N12 predicts that ZnHg2SSe2 in Cmc21 has a Debye characteristic temperature from elastic data of 187.8 K.
r2SCAN+SOC gives the (001) TiTa5W6 surface in Immm, no. 71 (13.6 Å thin film) a density of states within about 0.2 eV of the Fermi energy of 0.958 states/eV per atom.
TASK predicts that the (100) AuGaSe2 surface in Pna2_1, no. 33 (10.1 Å thin film) has an ionisation energy of 5.40 eV.
PBEsol gives SrPdAl3 in I4mm, no. 107 a density of states within about 0.2 eV of the Fermi energy of 0.461 states/eV per atom, a modulus of rigidity (Hill average) of 37.20 GPa, an E_VRH of 95.61 GPa, an elastic stiffness coefficient c11 of 125.7 GPa, an elastic stiffness coefficient c12 of 29.29 GPa and an elastic stiffness coefficient c13 of 60.49 GPa.
HSE06 predicts that Ir substituting for Rh in CuRhSiS4 in Imma (1 in 4) (remark: doubtful: it includes the strain energy of another functional's geometry) has a ΔE_sub of 0.31 eV.
PBEsol gives the (110) CsRbTe3 surface in Cmc2_1, no. 36 (13.7 Å thin film) an EA of 3.23 eV.
BLYP gives a (11-20) slab of palladium sulfide (PdS) in P6_3/mmc, no. 194 (7.2 Å thin film) a workfunction of 4.98 eV.
HSE06 predicts that BaSnO2 in Pmmn, no. 59 has an E_form of -1.98 eV atom⁻¹.
PET-OMat-S+D3(BJ) (machine-learned potential) predicts that a substitutional P impurity at the N site (P_N) (6-fold site) in wurtsalt ZnZrN2 (1 of 18 replaced) has a ΔE_sub of 1.30 eV.
r2SCAN predicts that a substitutional Si impurity at the As site (Si_As) in SrIr2As2 in I4/mmm, no. 139 (1 of 10 replaced) has a lattice parameter a of 4.060 Å, a c of 12.16 Å, a doped-site bond distance d_avg, averaged over the 4 nearest neighbours of 2.366 Å and a relative change in volume per atom of -0.601 %.
PBEsol predicts that a (100) film of CaMgPd (about 14 Å thick, with In for the outermost Mg) has a workfunction of 3.95 eV.
PBEsol predicts that La5GaSe4 in I4/m, no. 87 has a density of states within about 0.4 eV of the Fermi energy of 0.502 states/eV per atom.